CaAgAl6 (space group #123), neutral vacant Ca site (Va(Ca)), 32-atom host supercell, chemical potentials taken from the elemental phases / DFT-LDA (remark: doubtful: it includes the strain energy of another functional's geometry) / formation energy E_f 2.69 eV
MgZnS2 (space group #122), neutral vacant Zn site (Va(Zn)), 32-atom host supercell, chemical potentials taken from the elemental phases / PET-OMat-S (machine-learned potential) / formation energy E_f 4.43 eV
W3Mo3Al2 (space group R32), neutral Al-on-Mo antisite, 32-atom cell, from the pure elements / MACE-MPA-0 (machine-learned potential) / formation energy E_f 0.79 eV
La2MnPt3As4 (space group #115), neutral vacant La site (Va(La)), 30-atom host supercell, chemical potentials taken from the elemental phases / HSE (remark: not the ground state; doubtful: it includes the strain energy of another functional's geometry) / formation energy E_f 3.80 eV
HfPt4Se10 (space group P-3m1), neutral Pt vacancy (site 1 of 2), 45-atom cell, from the pure elements / rVV10 / formation energy E_f 3.01 eV
MgCdTe2 (space group #31), neutral vacant Mg site (Va(Mg)), 32-atom host supercell, chemical potentials taken from the elemental phases / r²SCAN / formation energy E_f 4.31 eV
SrLaPSe (space group #160), neutral native Sr interstitial (Sr(i)), 28-atom host supercell, chemical potentials taken from the elemental phases / vdW-DF-cx (remark: doubtful: it includes the strain energy of another functional's geometry) / formation energy E_f 2.85 eV
In3Ga3Al2P8 (space group #81), neutral P-on-Ga antisite defect (P(Ga)) (site 2 of 2), 32-atom host supercell, chemical potentials taken from the elemental phases / HSE (remark: doubtful: it includes the strain energy of another functional's geometry) / formation energy E_f 3.15 eV
CaFeO2Cl (space group #12), neutral vacant Fe site (Va(Fe)), 30-atom host supercell, chemical potentials taken from the elemental phases / r²SCAN (remark: not the ground state) / formation energy E_f 4.43 eV
Ba2Pd6SnP (space group R-3m), neutral Pd vacancy, 30-atom cell, from the pure elements / HSE (remark: doubtful: it includes the strain energy of another functional's geometry) / formation energy E_f 1.29 eV
Ga2PBi (space group #122), neutral vacant Bi site (Va(Bi)), 32-atom host supercell, chemical potentials taken from the elemental phases / GGA-PBEsol / formation energy E_f 2.28 eV
CsNa2H2F (space group Immm), neutral Na vacancy, 30-atom cell, from the pure elements / HSE (remark: doubtful: it includes the strain energy of another functional's geometry) / formation energy E_f 3.32 eV
BaThP2O8 (space group C2/c), neutral P vacancy, 48-atom cell, from the pure elements / optB86b-vdW (remark: doubtful: it includes the strain energy of another functional's geometry) / formation energy E_f 12.19 eV
LaRh6Si3Sb (space group P-6m2), neutral Rh vacancy (4-fold site), 33-atom cell, from the pure elements / r²SCAN / formation energy E_f 1.14 eV
double perovskite K2LiAlH6, neutral vacant H site (Va(H)), 40-atom host supercell, chemical potentials taken from the elemental phases / rSCAN (remark: doubtful: it includes the strain energy of another functional's geometry) / formation energy E_f 1.48 eV
K2BaMnV2O8 (space group #164), neutral vacant vanadium site (Va(V)), 28-atom host supercell, chemical potentials taken from the elemental phases / vdW-DF (remark: doubtful: it includes the strain energy of another functional's geometry) / formation energy E_f 8.21 eV
Yb5Cu2Cd (space group I4/mcm), neutral Cd vacancy, 32-atom cell, from the pure elements / GGA-PBEsol / formation energy E_f 1.49 eV
zinc-blende BN, neutral F in an interstitial position (F(i)), 54-atom supercell, B-rich conditions / SevenNet-l3i5 (machine-learned potential) / formation energy E_f 6.82 eV
SiC (space group #38), neutral Si-on-C antisite defect (Si(C)) (next to 2 C), 48-atom supercell, C-rich conditions / optB88-vdW (remark: doubtful: it includes the strain energy of another functional's geometry) / formation energy E_f 0.26 eV
MnAu5Cu2 (space group #55), neutral Mn-on-Au antisite defect (Mn(Au)) (site 2 of 3), 32-atom host supercell, chemical potentials taken from the elemental phases / SevenNet-l3i5 (machine-learned potential) / formation energy E_f 0.40 eV
VAl2Cl8 (space group C2/c), neutral Al vacancy, 44-atom cell, from the pure elements / SevenNet-0+D3(BJ) (machine-learned potential) / formation energy E_f 2.80 eV
GaAl3B2P6 (space group #5), neutral vacant Al site (Va(Al)) (site 1 of 3), 36-atom host supercell, chemical potentials taken from the elemental phases / HSE (remark: doubtful: it includes the strain energy of another functional's geometry) / formation energy E_f 4.13 eV
Mo3Ni (space group #223), neutral vacant Ni site (Va(Ni)), 32-atom supercell, Mo-rich conditions / DFT-LDA (remark: doubtful: it includes the strain energy of another functional's geometry) / formation energy E_f 3.27 eV
La2Zn4SnGe3 (space group P-4m2), neutral Zn vacancy (site 3 of 3), 30-atom cell, from the pure elements / r²SCAN / formation energy E_f -0.49 eV
AgAuSn (space group F-43m), neutral Sn-on-Ag antisite, 24-atom cell, from the pure elements / HSE (remark: doubtful: it includes the strain energy of another functional's geometry) / formation energy E_f -0.30 eV
Ba2ThCu2Se5 (space group #12), neutral vacant Cu site (Va(Cu)), 30-atom host supercell, chemical potentials taken from the elemental phases / GGA-PBEsol / formation energy E_f 0.73 eV
HfRu2FeC (space group #123), neutral vacant Fe site (Va(Fe)), 30-atom host supercell, chemical potentials taken from the elemental phases / SevenNet-l3i5 (machine-learned potential) / formation energy E_f 1.04 eV
MnFe4CoNi2 (space group #10), neutral Mn-on-Co antisite defect (Mn(Co)), 32-atom host supercell, chemical potentials taken from the elemental phases / r²SCAN (remark: doubtful: it includes the strain energy of another functional's geometry) / formation energy E_f 0.71 eV
Hf5Nb3CN7 (space group #6), neutral native C interstitial (C(i)), 32-atom host supercell, chemical potentials taken from the elemental phases / HSE (remark: doubtful: it includes the strain energy of another functional's geometry) / formation energy E_f 4.67 eV
RbK3Au2P2 (space group #6), neutral native Au interstitial (Au(i)), 32-atom host supercell, chemical potentials taken from the elemental phases / GGA-PBEsol (remark: doubtful) / formation energy E_f 1.42 eV
PdCu3 (space group #194), neutral vacant Cu site (Va(Cu)), 24-atom supercell, Pd-rich conditions / GGA-PBEsol / formation energy E_f 1.23 eV
Sc2AuAl3 (space group #166), neutral Au-on-Sc antisite defect (Au(Sc)), 24-atom host supercell, chemical potentials taken from the elemental phases / PET-OMat-S (machine-learned potential) / formation energy E_f 0.95 eV